DFT results

When the (11-20) surface of Sc2ZrN2 (R-3m) (8.0 Å film) is calculated with HSEsol, the electronic DOS in a window of about ±0.2 eV centered on the Fermi energy is 0.530 states/eV per atom.
We ran r2SCAN on the (100) face of YHfSb (P4/nmm) (8.5-Å-thick slab) and found that its electronic DOS in a window of about ±0.2 eV centered on the Fermi energy is 1.024 states/eV per atom.
When the (100) face of BaAl2Ge2 (I4/mmm) (4.3-Å-thick slab) is calculated with vdW-DF2 (remark: doubtful), the electronic DOS in a window of about ±0.2 eV centered on the Fermi energy is 0.730 states/eV per atom.
We ran WC on Au4Ag5In (C2/m) (remark: doubtful) and found that its electronic DOS in a window of about ±0.2 eV centered on the Fermi energy is 0.246 states/eV per atom.
When the (111) face of L12 VRh3 (4.3-Å-thick slab) is calculated with LDA, the electronic DOS in a window of about ±0.2 eV centered on the Fermi energy is 1.415 states/eV per atom.
When ZrAu2Al2 (P4/nmm) is calculated with LDA, the electronic DOS in a window of about ±0.2 eV centered on the Fermi energy is 0.462 states/eV per atom.
We ran PBEsol on the (001) face of Ti3In (Pmmn) (10.5-Å-thick slab) and found that its electronic DOS in a window of about ±0.2 eV centered on the Fermi energy is 1.131 states/eV per atom.
We ran r2SCAN+rVV10 on the (100) face of Hf2TiCrN4 (I-4m2) (10.9-Å-thick slab) and found that its electronic DOS in a window of about ±0.2 eV centered on the Fermi energy is 0.284 states/eV per atom, its spin polarization P close to the Fermi level is -2.89 % and its maximum site-projected spin moment is 3.082 μB.
When the (11-20) face of Zr4CuC2N (R-3m) (4.9-Å-thick slab) is calculated with HSE06, the electronic DOS in a window of about ±0.2 eV centered on the Fermi energy is 0.344 states/eV per atom.
When the (001) surface of Hf2NiC (Cmcm) (6.7 Å film) is calculated with PBEsol, the electronic DOS in a window of about ±0.2 eV centered on the Fermi energy is 0.606 states/eV per atom.
When the (100) face of Ti2Ni2Al (P4/mbm) (6.7-Å-thick slab) is calculated with r2SCAN, the electronic DOS in a window of about ±0.2 eV centered on the Fermi energy is 0.987 states/eV per atom.
When the (001) face of CoCu3Sn6 (P2_1/c) (18.2-Å-thick slab) is calculated with HSE06, the electronic DOS in a window of about ±0.2 eV centered on the Fermi energy is 0.353 states/eV per atom.
When BaIrIn2 (Cmcm) is calculated with r2SCAN, the electronic DOS in a window of about ±0.2 eV centered on the Fermi energy is 0.479 states/eV per atom.
We ran r2SCAN+rVV10 on Ba2Ag (I4/mmm) and found that its electronic DOS in a window of about ±0.2 eV centered on the Fermi energy is 0.938 states/eV per atom and its Fermi velocity averaged over the Fermi surface is 3.945 10⁵ m/s.
We ran PBEsol on the (010) face of Ir2Rh3 (P2_1/m) (5.7-Å-thick slab) (remark: doubtful) and found that its electronic DOS in a window of about ±0.2 eV centered on the Fermi energy is 1.467 states/eV per atom.
We ran HSE06 on the (110) surface of Ta3Mn (P4/mmm) (8.8 Å film) and found that its electronic DOS in a window of about ±0.2 eV centered on the Fermi energy is 0.715 states/eV per atom.
When the (11-20) face of palladium monotelluride (R3m) (16.6-Å-thick slab) is calculated with vdW-DF-cx, the electronic DOS in a window of about ±0.2 eV centered on the Fermi energy is 0.399 states/eV per atom.
When Ba3Cu2Si4 (C2/m) is calculated with WC, the electronic DOS in a window of about ±0.2 eV centered on the Fermi energy is 0.625 states/eV per atom.
We ran PBEsol on the (10-10) face of Pt2Ga2Al (P-3m1) (11.0-Å-thick slab) and found that its electronic DOS in a window of about ±0.2 eV centered on the Fermi energy is 0.332 states/eV per atom.
We ran optB88-vdW on the (110) face of YScRuAg (P4mm) (11.7-Å-thick slab) and found that its electronic DOS in a window of about ±0.2 eV centered on the Fermi energy is 0.698 states/eV per atom.
When the (10-10) face of MgLaAu2Zn2 (P-3m1) (7.8-Å-thick slab) is calculated with PBEsol, the electronic DOS in a window of about ±0.2 eV centered on the Fermi energy is 0.661 states/eV per atom.
We ran LDA on the (10-10) surface of Mg5Cu (P-62m) (18.4 Å film) and found that its electronic DOS in a window of about ±0.2 eV centered on the Fermi energy is 0.361 states/eV per atom.
When the (10-10) face of Nb2CuAl3 (P6_3/mmc) (4.4-Å-thick slab) is calculated with r2SCAN+rVV10, the electronic DOS in a window of about ±0.2 eV centered on the Fermi energy is 0.811 states/eV per atom.
When the (101) face of TiVZn4 (P4/mmm) (10.6-Å-thick slab) is calculated with LDA, the electronic DOS in a window of about ±0.2 eV centered on the Fermi energy is 0.847 states/eV per atom.